Relaxed structures from a DFT study of these cases:
- an N vacancy with added H near the interface of h-BN on monolayer MoS2
- an N vacancy near the interface of h-BN on monolayer MoS2

They can include metastable forms and reference structures, such as a clean host or a free molecule. Learned potentials proposed many of the starting structures, and made any amorphous part.

A periodic cell (B126HMo26N125S52), relaxed in r2SCAN+rVV10:
330
Lattice="11.4384 0 0 0 19.8119 0 0 0 16.3476" pbc="T T T"
S 1.315 0.17 1.507
S 9.676 0.935 1.512
S 6.597 1.699 1.516
S 3.521 2.46 1.512
S 0.433 3.223 1.512
S 8.793 3.984 1.521
S 5.718 4.745 1.523
S 2.638 5.506 1.523
S 10.992 6.27 1.525
S 7.913 7.031 1.528
S 4.838 7.791 1.529
S 1.758 8.554 1.53
S 10.114 9.316 1.531
S 7.036 10.074 1.53
S 3.958 10.834 1.528
S 0.877 11.598 1.53
S 9.236 12.357 1.528
S 6.156 13.114 1.523
S 3.074 13.875 1.518
S 11.436 14.643 1.524
S 8.357 15.398 1.514
S 5.279 16.168 1.51
S 2.193 16.931 1.51
S 10.558 17.693 1.51
S 7.475 18.462 1.508
S 4.394 19.223 1.51
Mo 7.916 0.425 3.068
Mo 4.836 1.187 3.068
Mo 1.757 1.952 3.059
Mo 10.115 2.71 3.071
Mo 7.036 3.472 3.077
Mo 3.957 4.233 3.075
Mo 0.876 4.995 3.076
Mo 9.234 5.758 3.081
Mo 6.156 6.52 3.083
Mo 3.078 7.281 3.083
Mo 11.435 8.045 3.085
Mo 8.355 8.806 3.086
Mo 5.277 9.567 3.086
Mo 2.198 10.33 3.086
Mo 10.555 11.092 3.087
Mo 7.476 11.852 3.084
Mo 4.397 12.613 3.08
Mo 1.317 13.377 3.081
Mo 9.676 14.138 3.079
Mo 6.596 14.898 3.072
Mo 3.519 15.659 3.061
Mo 0.437 16.426 3.072
Mo 8.792 17.186 3.059
Mo 5.715 17.951 3.064
Mo 2.636 18.712 3.065
Mo 10.994 19.474 3.065
S 1.318 0.18 4.607
S 9.677 0.931 4.625
S 6.596 1.691 4.628
S 3.513 2.451 4.625
S 0.438 3.212 4.626
S 8.796 3.976 4.633
S 5.715 4.737 4.635
S 2.637 5.498 4.634
S 10.995 6.262 4.637
S 7.914 7.026 4.64
S 4.838 7.788 4.641
S 1.759 8.552 4.641
S 10.114 9.315 4.642
S 7.036 10.076 4.642
S 3.959 10.84 4.641
S 0.879 11.604 4.641
S 9.235 12.364 4.64
S 6.155 13.125 4.635
S 3.078 13.891 4.631
S 11.436 14.651 4.636
S 8.354 15.413 4.628
S 5.273 16.173 4.622
S 2.209 16.926 4.614
S 10.541 17.695 4.615
S 7.476 18.457 4.621
S 4.394 19.22 4.622
H 0.854 17.988 6.502
B 0.999 18.781 7.384
N 2.333 19.155 7.79
N 11.329 19.618 7.774
B 2.607 0.747 7.918
B 0.156 1.214 7.907
N 1.517 1.69 7.912
B 6.668 8.75 7.947
N 5.578 9.698 7.939
B 5.845 11.117 7.944
N 7.207 11.586 7.944
B 9.998 19.111 7.943
B 5.051 0.246 8.015
N 8.886 0.233 7.997
N 6.421 0.711 8.02
N 3.97 1.203 7.997
B 9.144 1.657 7.977
B 6.688 2.13 7.987
N 10.5 2.146 7.981
B 4.238 2.618 7.99
N 8.05 2.602 7.975
B 1.785 3.099 7.979
N 5.601 3.082 7.978
N 3.148 3.564 7.995
B 10.769 3.561 8.006
N 0.691 4.037 8.018
B 8.318 4.022 7.98
B 5.867 4.499 7.972
N 9.677 4.501 8.009
B 3.414 4.978 8.012
N 7.228 4.97 7.967
N 4.776 5.446 7.988
N 2.322 5.92 8.05
B 9.946 5.917 8.028
B 7.494 6.387 7.972
B 5.041 6.862 7.981
N 8.854 6.86 8.002
B 2.59 7.333 8.042
N 6.402 7.333 7.957
N 3.95 7.807 8.004
B 9.121 8.275 7.996
N 10.483 8.744 8.029
B 4.218 9.223 7.976
N 8.029 9.219 7.954
B 1.768 9.687 8.017
N 3.127 10.167 7.986
B 10.751 10.157 8
N 0.675 10.625 8.002
B 8.295 10.634 7.952
N 9.657 11.099 7.968
B 3.395 11.585 7.971
B 0.946 12.036 7.983
N 4.754 12.066 7.961
N 2.301 12.526 7.978
B 9.922 12.511 7.979
B 7.476 13.003 7.984
N 11.287 12.967 7.984
B 5.02 13.485 8.004
N 8.841 13.467 7.996
B 2.566 13.945 8.014
N 6.386 13.953 8.02
B 0.117 14.365 8.037
N 3.919 14.429 8.038
B 9.119 14.88 8.049
B 3.377 18.191 7.966
N 4.764 18.642 8.04
B 7.519 19.581 8.04
B 0.96 5.45 8.05
N 11.306 6.39 8.066
B 0.137 7.803 8.057
N 1.499 8.274 8.058
N 1.46 14.876 8.052
N 10.496 15.332 8.076
B 6.652 15.37 8.068
N 8.038 15.829 8.086
B 4.145 15.852 8.075
B 1.584 16.306 8.133
N 5.541 16.305 8.088
B 10.923 16.702 8.141
N 2.998 16.792 8.083
B 8.38 17.228 8.09
B 5.868 17.708 8.081
N 9.802 17.676 8.079
N 7.259 18.163 8.083
N 2.586 0.722 11.242
N 0.135 1.194 11.242
B 1.497 1.666 11.242
N 1.769 3.081 11.249
B 2.313 19.119 11.248
B 11.302 19.59 11.248
N 5.037 0.251 11.258
B 8.851 0.251 11.26
B 6.399 0.723 11.261
B 3.948 1.194 11.251
N 9.123 1.666 11.257
N 6.671 2.138 11.261
B 10.484 2.138 11.25
N 4.22 2.609 11.256
B 8.033 2.609 11.259
B 5.582 3.081 11.26
B 3.131 3.553 11.254
N 10.756 3.553 11.254
B 0.68 4.024 11.253
N 8.305 4.024 11.26
N 5.854 4.496 11.261
B 9.667 4.496 11.258
N 3.403 4.968 11.258
B 7.216 4.968 11.26
N 0.952 5.44 11.257
B 4.765 5.439 11.259
B 2.314 5.911 11.258
N 9.939 5.911 11.259
N 7.488 6.383 11.26
B 11.301 6.383 11.258
N 5.037 6.855 11.26
B 8.85 6.855 11.26
N 2.586 7.327 11.259
B 6.399 7.326 11.26
N 0.135 7.798 11.259
B 3.948 7.798 11.26
B 1.497 8.27 11.26
N 9.122 8.27 11.26
N 6.671 8.742 11.26
B 10.484 8.742 11.261
N 4.22 9.214 11.261
B 8.033 9.213 11.261
N 1.769 9.685 11.263
B 5.582 9.685 11.262
B 3.131 10.157 11.265
N 10.756 10.157 11.264
B 0.68 10.628 11.267
N 8.305 10.629 11.264
N 5.854 11.101 11.265
B 9.667 11.1 11.268
N 3.403 11.572 11.27
B 7.216 11.572 11.267
N 0.952 12.044 11.274
B 4.765 12.044 11.27
B 2.314 12.516 11.277
N 9.939 12.515 11.275
N 7.488 12.987 11.272
B 11.301 12.987 11.281
N 5.037 13.459 11.274
B 8.85 13.459 11.278
N 2.586 13.931 11.284
B 6.399 13.931 11.274
N 0.135 14.402 11.289
B 3.948 14.403 11.28
B 1.497 14.874 11.29
N 9.123 14.874 11.285
N 6.671 15.346 11.275
B 10.484 15.346 11.29
N 4.22 15.818 11.276
B 8.033 15.818 11.28
N 1.769 16.289 11.286
B 5.582 16.29 11.273
B 3.131 16.762 11.274
N 10.756 16.76 11.287
B 0.68 17.233 11.272
N 8.306 17.233 11.276
N 5.854 17.704 11.268
B 9.667 17.705 11.275
N 3.403 18.176 11.261
B 7.216 18.176 11.27
N 0.952 18.647 11.25
B 4.764 18.648 11.261
N 9.94 19.119 11.261
N 7.489 19.591 11.265
B 5.035 0.25 14.511
N 8.847 0.251 14.526
N 6.397 0.722 14.512
N 3.946 1.194 14.543
B 9.12 1.666 14.546
B 6.669 2.137 14.543
B 4.218 2.61 14.545
B 1.767 3.083 14.531
N 3.129 3.554 14.528
B 10.755 3.554 14.522
N 0.678 4.026 14.499
B 8.304 4.025 14.544
N 9.666 4.497 14.515
B 3.4 4.969 14.508
B 0.95 5.441 14.466
N 4.762 5.441 14.533
N 2.312 5.912 14.465
B 9.939 5.912 14.491
B 7.487 6.383 14.546
N 11.3 6.383 14.451
B 5.034 6.855 14.537
N 8.849 6.855 14.516
B 2.583 7.327 14.474
B 0.133 7.798 14.461
N 3.945 7.799 14.513
N 1.494 8.27 14.46
B 9.121 8.269 14.523
N 10.483 8.741 14.491
B 4.217 9.213 14.544
B 1.766 9.684 14.504
N 3.128 10.156 14.536
B 10.755 10.156 14.524
N 0.677 10.628 14.523
B 7.486 12.989 14.549
B 5.036 13.46 14.538
N 8.848 13.46 14.546
N 6.398 13.932 14.515
N 3.947 14.403 14.527
B 9.12 14.876 14.521
B 6.67 15.347 14.476
N 10.481 15.347 14.544
B 4.22 15.818 14.497
N 8.031 15.818 14.474
B 1.768 16.29 14.55
N 5.581 16.289 14.454
N 3.13 16.761 14.516
B 10.754 16.762 14.54
B 8.303 17.233 14.476
B 5.853 17.704 14.458
N 9.664 17.705 14.512
B 3.402 18.175 14.516
N 7.214 18.176 14.455
N 4.763 18.647 14.482
B 9.936 19.119 14.536
B 7.486 19.59 14.495
B 2.585 0.723 14.556
B 0.133 1.195 14.565
N 1.495 1.667 14.564
N 10.482 2.139 14.553
N 8.031 2.609 14.551
N 5.58 3.081 14.554
B 5.852 4.497 14.552
N 7.215 4.968 14.554
N 6.397 7.327 14.56
B 6.669 8.741 14.572
N 8.032 9.213 14.566
N 5.579 9.685 14.581
B 8.304 10.628 14.572
B 5.852 11.101 14.581
N 9.666 11.1 14.558
B 3.401 11.572 14.56
N 7.214 11.573 14.582
B 0.95 12.043 14.557
N 4.763 12.044 14.57
N 2.312 12.515 14.564
B 9.937 12.516 14.562
N 11.299 12.987 14.57
B 2.585 13.931 14.557
B 0.133 14.403 14.566
N 1.495 14.874 14.565
N 0.678 17.233 14.559
B 0.95 18.648 14.563
N 2.313 19.119 14.555
N 11.298 19.591 14.569

A periodic cell (B126HMo26N125S52), relaxed in r2SCAN+rVV10:
330
Lattice="11.4384 0 0 0 19.8119 0 0 0 16.3476" pbc="T T T"
S 2.03 0.34 1.514
S 10.388 1.095 1.525
S 7.312 1.856 1.529
S 4.231 2.62 1.53
S 1.151 3.379 1.532
S 9.51 4.138 1.535
S 6.428 4.902 1.536
S 3.35 5.663 1.536
S 0.273 6.423 1.535
S 8.63 7.185 1.534
S 5.548 7.946 1.533
S 2.471 8.705 1.529
S 10.831 9.467 1.527
S 7.75 10.229 1.526
S 4.671 10.987 1.521
S 1.59 11.746 1.512
S 9.946 12.511 1.511
S 6.872 13.276 1.514
S 3.795 14.036 1.501
S 0.706 14.803 1.493
S 9.066 15.571 1.505
S 6 16.334 1.505
S 2.915 17.099 1.493
S 11.264 17.863 1.505
S 8.192 18.624 1.516
S 5.12 19.388 1.513
Mo 4.234 15.822 3.049
Mo 1.151 16.585 3.047
Mo 8.631 0.581 3.081
Mo 5.552 1.345 3.081
Mo 2.471 2.106 3.082
Mo 10.83 2.866 3.088
Mo 7.75 3.63 3.091
Mo 4.669 4.393 3.091
Mo 1.592 5.154 3.091
Mo 9.951 5.917 3.092
Mo 6.869 6.68 3.091
Mo 3.79 7.441 3.09
Mo 0.713 8.203 3.087
Mo 9.071 8.965 3.086
Mo 5.99 9.726 3.083
Mo 2.911 10.487 3.078
Mo 11.27 11.25 3.073
Mo 8.19 12.011 3.073
Mo 5.11 12.772 3.068
Mo 2.03 13.534 3.053
Mo 10.386 14.297 3.054
Mo 7.311 15.06 3.065
Mo 9.509 17.346 3.064
Mo 6.433 18.109 3.069
Mo 3.354 18.874 3.056
Mo 0.272 19.633 3.07
S 2.035 0.319 4.628
S 10.393 1.08 4.637
S 7.309 1.846 4.641
S 4.23 2.609 4.641
S 1.154 3.37 4.644
S 9.511 4.134 4.646
S 6.428 4.9 4.647
S 3.35 5.663 4.647
S 0.274 6.427 4.646
S 8.631 7.191 4.646
S 5.549 7.954 4.644
S 2.472 8.717 4.642
S 10.832 9.481 4.638
S 7.751 10.241 4.637
S 4.669 11.002 4.633
S 1.59 11.768 4.625
S 9.951 12.528 4.623
S 6.869 13.284 4.625
S 3.786 14.049 4.613
S 0.706 14.805 4.595
S 9.072 15.566 4.62
S 5.987 16.328 4.619
S 2.915 17.094 4.593
S 11.272 17.848 4.614
S 8.192 18.609 4.63
S 5.109 19.372 4.626
H 1.111 16.643 6.556
B 1.691 16.135 7.465
N 3.733 7.752 7.944
N 1.34 14.81 7.883
N 2.947 16.674 7.9
B 4.769 0.184 8.002
N 8.581 0.229 7.981
B 2.286 0.597 8.009
N 6.13 0.672 7.988
N 3.658 1.1 7.988
B 11.316 1.139 8.013
N 1.238 1.589 8.004
B 8.865 1.637 8.005
B 6.412 2.087 8.001
N 10.232 2.092 8.015
B 3.952 2.528 7.981
N 7.775 2.57 8.022
B 1.521 3.013 7.995
N 5.318 3.018 7.997
N 2.88 3.489 7.974
B 10.513 3.506 8.036
N 0.44 3.969 8.018
B 5.609 4.438 8.009
B 3.166 4.909 7.972
N 6.973 4.92 8.05
B 0.72 5.388 8.01
N 4.529 5.386 7.98
N 2.083 5.86 7.974
B 7.261 6.336 8.042
N 11.074 6.337 8.037
B 4.816 6.804 7.973
B 2.367 7.279 7.96
N 6.179 7.282 8.001
B 11.356 7.754 8.006
N 1.282 8.227 7.968
B 8.91 8.229 8.024
B 6.467 8.699 7.983
N 10.273 8.704 8.009
B 4.019 9.169 7.952
N 7.829 9.178 7.995
B 1.565 9.645 7.969
N 5.385 9.646 7.958
N 2.932 10.111 7.965
B 10.556 10.123 7.986
N 0.48 10.596 7.98
B 8.116 10.598 7.979
B 5.673 11.064 7.98
N 9.477 11.079 7.981
B 3.217 11.523 8.014
N 7.038 11.551 7.976
B 0.762 12.014 8.004
N 4.582 11.998 8.014
B 9.763 12.502 7.99
B 7.328 12.973 7.999
N 11.121 12.979 7.999
B 4.865 13.41 8.043
N 8.696 13.471 7.992
B 2.416 13.87 8.025
N 6.226 13.896 8.04
B 11.413 14.401 7.965
B 8.99 14.903 8.018
N 10.379 15.427 8.034
B 4.039 15.753 8.042
N 7.856 15.796 8.032
B 8.089 17.208 8.015
B 5.62 17.656 8.031
N 9.446 17.699 8.032
B 3.143 18.085 7.984
N 6.981 18.138 7.997
N 4.505 18.582 8.023
N 1.975 18.956 8.041
B 9.662 19.114 8.017
N 11.03 19.538 8.037
B 7.226 19.554 7.985
B 8.061 3.982 8.052
N 9.427 4.452 8.068
B 9.71 5.866 8.062
N 8.625 6.812 8.061
N 2.13 12.463 8.05
N 3.776 14.341 8.055
B 6.493 15.309 8.056
N 5.391 16.239 8.083
B 10.641 16.896 8.1
B 0.562 18.476 8.103
N 2.363 13.888 11.237
B 3.725 14.359 11.242
N 11.35 14.36 11.249
B 1.274 14.832 11.236
N 3.997 15.774 11.24
N 1.545 16.247 11.233
B 2.906 16.718 11.237
N 3.179 18.133 11.249
N 4.813 0.208 11.268
B 8.626 0.208 11.282
N 2.362 0.679 11.269
B 6.175 0.68 11.274
B 3.724 1.151 11.269
N 11.349 1.151 11.28
B 1.273 1.623 11.275
N 8.898 1.623 11.278
N 6.447 2.095 11.273
B 10.26 2.095 11.278
N 3.996 2.566 11.27
B 7.809 2.567 11.274
N 1.545 3.038 11.272
B 5.358 3.038 11.27
B 2.907 3.51 11.27
N 10.533 3.51 11.272
B 0.456 3.981 11.271
N 8.082 3.981 11.269
N 5.63 4.453 11.267
B 9.443 4.453 11.269
N 3.18 4.925 11.267
B 6.992 4.925 11.267
N 0.729 5.396 11.267
B 4.541 5.396 11.266
B 2.09 5.868 11.267
N 9.716 5.868 11.266
N 7.265 6.34 11.265
B 11.078 6.34 11.266
N 4.814 6.812 11.265
B 8.627 6.812 11.265
N 2.363 7.283 11.266
B 6.176 7.283 11.265
B 3.725 7.755 11.265
N 11.351 7.755 11.265
B 1.274 8.227 11.266
N 8.9 8.227 11.265
N 6.448 8.698 11.265
B 10.261 8.699 11.265
N 3.997 9.17 11.265
B 7.81 9.17 11.265
N 1.546 9.642 11.265
B 5.359 9.642 11.265
B 2.908 10.114 11.264
N 10.534 10.114 11.265
B 0.457 10.586 11.263
N 8.083 10.585 11.267
N 5.632 11.057 11.265
B 9.445 11.057 11.266
N 3.181 11.529 11.259
B 6.994 11.529 11.267
N 0.729 12.001 11.257
B 4.542 12.001 11.26
B 2.091 12.473 11.25
N 9.717 12.472 11.265
N 7.266 12.944 11.269
B 11.078 12.944 11.256
N 4.815 13.415 11.256
B 8.627 13.416 11.269
B 6.176 13.887 11.265
N 8.899 14.831 11.272
N 6.448 15.303 11.269
B 10.261 15.302 11.264
B 7.81 15.774 11.276
B 5.358 16.246 11.258
N 10.532 16.718 11.272
B 0.457 17.189 11.256
N 8.082 17.19 11.282
N 5.63 17.661 11.266
B 9.443 17.661 11.282
B 6.992 18.133 11.277
N 0.728 18.605 11.271
B 4.541 18.604 11.261
B 2.09 19.076 11.262
N 9.715 19.076 11.284
N 7.264 19.548 11.279
B 11.077 19.548 11.281
N 3.723 14.36 14.439
B 3.995 15.775 14.444
N 2.906 16.718 14.441
B 4.812 0.207 14.549
B 8.898 1.624 14.543
B 6.447 2.095 14.543
N 10.259 2.096 14.533
N 7.809 2.568 14.517
N 5.358 3.038 14.545
B 10.531 3.511 14.501
N 0.454 3.983 14.518
B 8.081 3.982 14.482
B 5.631 4.454 14.525
N 9.442 4.454 14.462
N 6.992 4.925 14.481
B 0.726 5.397 14.521
B 9.714 5.869 14.466
B 7.264 6.34 14.484
N 11.075 6.34 14.491
N 8.625 6.812 14.464
N 6.175 7.283 14.523
B 11.348 7.755 14.523
B 8.897 8.226 14.502
B 6.447 8.698 14.541
N 10.258 8.698 14.519
N 7.808 9.169 14.529
B 10.531 10.113 14.547
B 3.179 11.53 14.532
B 0.728 12.001 14.53
N 4.54 12.002 14.522
N 2.09 12.473 14.5
B 7.263 12.945 14.542
N 11.077 12.945 14.53
B 4.812 13.417 14.485
B 2.362 13.888 14.459
N 6.173 13.889 14.505
B 11.35 14.36 14.506
N 1.273 14.831 14.456
B 8.898 14.831 14.548
B 6.445 15.303 14.507
N 10.26 15.302 14.535
N 7.807 15.774 14.545
B 1.545 16.246 14.463
N 5.356 16.246 14.475
B 10.533 16.717 14.541
N 0.456 17.189 14.508
B 5.628 17.661 14.514
B 3.178 18.132 14.489
B 0.728 18.604 14.533
N 4.539 18.604 14.513
N 2.089 19.075 14.523
N 8.626 0.209 14.579
B 2.361 0.679 14.552
N 6.174 0.68 14.562
N 3.723 1.151 14.562
B 11.349 1.152 14.556
N 1.272 1.623 14.559
B 3.996 2.567 14.563
B 1.544 3.039 14.552
N 2.906 3.51 14.566
B 3.179 4.925 14.561
N 4.541 5.396 14.55
N 2.088 5.869 14.557
B 4.813 6.812 14.553
B 2.361 7.284 14.571
N 3.723 7.755 14.584
N 1.271 8.227 14.564
B 3.996 9.171 14.579
B 1.544 9.643 14.568
N 5.358 9.642 14.568
N 2.906 10.115 14.575
N 0.455 10.586 14.556
B 8.08 10.585 14.551
B 5.629 11.058 14.551
N 9.442 11.057 14.557
N 6.991 11.53 14.555
B 9.715 12.473 14.553
N 8.625 13.416 14.555
B 8.08 17.189 14.564
N 9.443 17.661 14.579
N 6.99 18.133 14.56
B 9.715 19.076 14.579
B 7.263 19.548 14.57
N 11.077 19.548 14.568

A periodic cell (B126HMo26N125S52, charge +1, net moment 1 μB), relaxed in r2SCAN+rVV10:
330
Lattice="11.4384 0 0 0 19.8119 0 0 0 16.3476" pbc="T T T"
S 7.915 0.217 1.536
S 4.837 0.978 1.536
S 1.76 1.74 1.539
S 10.118 2.501 1.536
S 7.037 3.26 1.532
S 3.958 4.022 1.531
S 0.88 4.785 1.53
S 9.239 5.544 1.527
S 6.158 6.306 1.525
S 3.077 7.07 1.524
S -0.001 7.832 1.522
S 8.36 8.594 1.52
S 5.277 9.357 1.519
S 2.196 10.121 1.519
S 10.559 10.884 1.519
S 7.48 11.647 1.519
S 4.396 12.409 1.52
S 1.317 13.173 1.526
S 9.678 13.936 1.526
S 6.596 14.696 1.524
S 3.514 15.457 1.532
S 0.437 16.22 1.541
S 8.795 16.982 1.535
S 5.713 17.744 1.534
S 2.636 18.505 1.542
S 10.997 19.267 1.543
Mo 3.079 0.471 3.097
Mo 11.437 1.234 3.096
Mo 8.356 1.995 3.091
Mo 5.279 2.756 3.089
Mo 2.2 3.519 3.09
Mo 10.558 4.28 3.087
Mo 7.478 5.04 3.084
Mo 4.398 5.803 3.083
Mo 1.319 6.566 3.081
Mo 9.678 7.326 3.079
Mo 6.598 8.088 3.077
Mo 3.517 8.851 3.076
Mo 0.439 9.613 3.076
Mo 8.799 10.374 3.075
Mo 5.718 11.136 3.075
Mo 2.637 11.898 3.077
Mo 10.996 12.659 3.078
Mo 7.916 13.422 3.077
Mo 4.837 14.182 3.079
Mo 1.756 14.945 3.091
Mo 10.114 15.708 3.092
Mo 7.033 16.47 3.085
Mo 3.956 17.233 3.093
Mo 0.877 17.997 3.101
Mo 9.234 18.76 3.095
Mo 6.156 19.521 3.091
S 7.913 0.22 4.647
S 4.841 0.982 4.648
S 1.761 1.747 4.65
S 10.115 2.509 4.646
S 7.037 3.267 4.644
S 3.96 4.03 4.643
S 0.879 4.793 4.641
S 9.238 5.551 4.639
S 6.158 6.312 4.637
S 3.077 7.076 4.636
S 11.437 7.837 4.634
S 8.359 8.597 4.633
S 5.277 9.36 4.631
S 2.196 10.12 4.632
S 10.557 10.88 4.631
S 7.478 11.643 4.63
S 4.398 12.403 4.631
S 1.316 13.159 4.635
S 9.673 13.922 4.635
S 6.596 14.688 4.634
S 3.522 15.447 4.639
S 8.787 16.977 4.642
S 5.717 17.739 4.644
S 0.436 16.214 4.654
S 2.642 18.504 4.655
S 10.992 19.27 4.656
B 1.657 15.699 7.843
N 6.27 0.209 7.944
B 6.541 1.631 7.94
N 5.454 2.575 7.933
N 0.539 10.113 7.947
B 0.811 11.517 7.931
N 2.17 12 7.94
B 9.786 11.99 7.948
N 11.153 12.46 7.913
B 2.451 13.399 7.924
B 11.42 13.85 7.894
N 3.795 13.9 7.931
N 1.335 14.348 7.892
B 8.956 14.345 7.928
B 6.518 14.837 7.936
N 10.345 14.81 7.898
B 4.064 15.311 7.925
N 7.893 15.309 7.928
N 5.424 15.786 7.933
B 10.552 16.181 7.851
N 2.937 16.273 7.926
B 8.175 16.718 7.938
B 5.716 17.198 7.944
N 9.583 17.191 7.948
N 7.091 17.661 7.948
N 3.82 0.694 7.976
B 8.994 1.161 7.988
N 10.353 1.636 8.001
B 4.092 2.112 7.952
N 7.904 2.098 7.95
B 1.639 2.589 7.988
N 3.001 3.051 7.959
B 10.624 3.055 7.969
N 0.547 3.523 7.965
B 8.173 3.519 7.957
B 5.724 3.993 7.96
N 9.533 3.992 7.957
B 3.272 4.467 7.963
N 7.084 4.462 7.971
B 0.818 4.939 7.953
N 4.634 4.934 7.979
N 2.181 5.406 7.961
B 9.803 5.408 7.968
B 7.353 5.878 8.01
N 11.165 5.878 7.954
B 4.904 6.349 8.021
N 8.713 6.349 8.004
B 2.452 6.82 7.983
N 6.263 6.82 8.048
N 3.813 7.29 8.025
B 11.436 7.291 7.964
N 1.361 7.761 7.969
B 8.982 7.762 8.015
N 10.344 8.233 7.982
B 4.083 8.702 8.037
B 1.632 9.171 7.972
N 2.992 9.646 8.003
B 10.613 9.642 7.969
B 8.158 10.115 8.025
B 5.71 10.589 8.04
N 9.52 10.586 7.981
B 3.265 11.055 7.985
N 7.069 11.063 8.029
N 4.621 11.538 8.005
B 7.335 12.471 7.982
B 4.892 12.948 7.965
N 8.7 12.942 7.952
N 6.251 13.426 7.96
B 3.258 17.691 8.03
N 4.622 18.138 7.978
B 7.361 19.082 7.958
N 8.729 19.546 7.999
B 4.905 19.56 7.969
B 2.461 0.245 8.055
B 0.007 0.714 8.069
N 1.367 1.173 8.054
B 6.531 8.233 8.064
N 7.891 8.705 8.053
N 5.441 9.178 8.069
B 9.825 18.625 8.053
N 2.185 18.637 8.164
N 11.175 19.103 8.179
B 0.844 18.251 8.411
H 0.639 17.143 8.892
N 3.268 11.102 11.248
N 0.818 11.574 11.244
B 4.631 11.572 11.25
B 2.18 12.044 11.248
N 9.805 12.046 11.243
N 7.354 12.518 11.242
B 11.167 12.515 11.247
N 4.903 12.99 11.242
B 8.716 12.988 11.245
N 2.452 13.461 11.243
B 6.265 13.46 11.245
N 0.001 13.933 11.244
B 3.815 13.932 11.25
N 8.989 14.405 11.24
N 6.538 14.877 11.24
B 7.899 15.348 11.249
N 2.453 0.254 11.31
B 6.265 0.254 11.27
N 0.001 0.725 11.309
B 3.815 0.727 11.289
B 1.363 1.199 11.307
N 8.988 1.196 11.276
N 6.537 1.668 11.265
B 10.35 1.67 11.289
N 4.086 2.14 11.273
B 7.899 2.141 11.27
N 1.635 2.611 11.282
B 5.448 2.612 11.268
B 2.997 3.084 11.275
N 10.622 3.083 11.272
B 0.545 3.556 11.275
N 8.171 3.554 11.264
N 5.72 4.026 11.263
B 9.532 4.027 11.267
N 3.269 4.498 11.265
B 7.081 4.498 11.264
N 0.817 4.969 11.264
B 4.63 4.97 11.264
B 2.179 5.441 11.264
N 9.805 5.441 11.261
N 7.354 5.912 11.261
B 11.166 5.913 11.262
N 4.902 6.384 11.261
B 8.715 6.384 11.262
N 2.451 6.856 11.259
B 6.264 6.856 11.262
N 0 7.328 11.258
B 3.813 7.327 11.261
B 1.362 7.799 11.259
N 8.988 7.799 11.258
N 6.536 8.271 11.258
B 10.349 8.27 11.258
N 4.085 8.743 11.256
B 7.898 8.742 11.258
N 1.634 9.215 11.254
B 5.447 9.214 11.257
B 2.996 9.685 11.255
N 10.622 9.687 11.252
B 0.545 10.156 11.253
N 8.171 10.159 11.251
N 5.72 10.631 11.25
B 9.532 10.628 11.252
B 7.081 11.101 11.251
B 1.363 14.403 11.261
B 10.35 14.875 11.26
N 4.086 15.348 11.251
N 1.635 15.82 11.28
B 5.449 15.82 11.254
B 2.998 16.292 11.285
N 10.624 16.292 11.278
B 0.547 16.764 11.322
N 8.172 16.763 11.252
N 5.721 17.235 11.256
B 9.533 17.236 11.285
N 3.27 17.706 11.296
B 7.082 17.708 11.261
B 4.632 18.179 11.28
N 9.806 18.65 11.296
B 2.183 18.653 11.334
N 7.355 19.121 11.264
B 11.166 19.125 11.333
N 4.904 19.593 11.275
B 8.716 19.595 11.282
N 0.819 18.18 11.353
N 5.445 9.217 14.442
B 2.448 0.255 14.518
B 11.436 0.726 14.501
N 1.359 1.197 14.509
B 8.986 1.198 14.547
N 10.347 1.669 14.526
B 1.631 2.613 14.546
N 4.628 4.973 14.547
B 7.351 5.917 14.516
B 4.901 6.388 14.503
N 8.713 6.388 14.519
B 2.45 6.859 14.535
N 6.262 6.859 14.475
N 3.812 7.33 14.493
N 1.361 7.802 14.546
B 8.984 7.803 14.503
B 6.534 8.274 14.453
N 10.346 8.274 14.532
B 4.084 8.745 14.477
N 7.895 8.746 14.461
B 1.633 9.216 14.54
N 2.995 9.688 14.507
B 10.618 9.688 14.542
B 8.167 10.16 14.484
B 5.717 10.631 14.467
N 9.528 10.632 14.526
B 3.267 11.102 14.522
N 7.078 11.103 14.475
N 4.628 11.574 14.497
B 7.35 12.517 14.519
B 4.9 12.989 14.53
N 8.712 12.99 14.544
N 6.261 13.461 14.534
B 8.985 14.405 14.55
N 10.347 14.878 14.541
B 1.632 15.822 14.526
N 2.993 16.294 14.528
B 10.62 16.293 14.514
N 0.543 16.765 14.492
B 8.169 16.764 14.542
N 9.531 17.236 14.507
B 3.265 17.709 14.525
B 0.815 18.18 14.483
N 2.176 18.652 14.493
B 9.803 18.651 14.503
N 11.164 19.123 14.476
N 8.714 19.594 14.532
N 6.262 0.254 14.584
N 3.809 0.726 14.555
B 6.534 1.67 14.591
B 4.082 2.142 14.575
N 7.896 2.141 14.581
N 5.444 2.614 14.595
N 2.993 3.085 14.566
B 10.619 3.085 14.552
N 0.542 3.556 14.556
B 8.168 3.557 14.572
B 5.717 4.03 14.569
N 9.53 4.028 14.565
B 3.267 4.501 14.56
N 7.079 4.501 14.559
B 0.815 4.972 14.565
N 2.177 5.444 14.558
B 9.802 5.444 14.553
N 11.164 5.916 14.563
B 11.436 7.331 14.552
N 0.543 10.16 14.562
B 0.815 11.575 14.57
N 2.177 12.046 14.561
B 9.801 12.046 14.551
N 11.164 12.519 14.576
B 2.449 13.462 14.559
N 3.811 13.934 14.551
B 11.436 13.934 14.561
N 1.36 14.407 14.553
B 6.534 14.877 14.555
B 4.082 15.349 14.552
N 7.896 15.349 14.551
N 5.444 15.821 14.561
B 5.717 17.236 14.562
N 7.079 17.708 14.557
N 4.627 18.18 14.551
B 7.352 19.123 14.561
B 4.899 19.595 14.567
